Computed values

According to PBEsol on HSE06 geometries, Al on Hf's site next to Nb on Hf's site in monoclinic HfO2 [P21/c] (charge -1, spin 1/2, about C1 symmetry, nucleus: O with 2 Hf at 2.04 to 2.11 Å and 1 Nb at 2.06 Å, 2.06 Å from the atom with the most spin) has an isotropic ¹⁷O hyperfine coupling a of 1.80 MHz, an axial ¹⁷O hyperfine coupling b (A∥ = a + 2b) of -2.68 MHz, a quadrupole coupling eQVzz/h of ¹⁷O of -1.29 MHz and a net spin on the atom (in its Voronoi cell) of 0.028 electrons.
According to DD-PBE0 on HSE06 geometries, Li_Zr in m-ZrO₂ (charge -2, spin 1/2, about C1 symmetry, nucleus: O with 3 Zr at 2.05 to 2.20 Å, 2.72 Å from the atom with the most spin) (remark: this charge is never the stable one) has an isotropic ¹⁷O hyperfine coupling a of -9.74 MHz, an axial ¹⁷O hyperfine coupling b (A∥ = a + 2b) of -7.98 MHz and a net spin on the atom (in its Voronoi cell) of 0.045 electrons.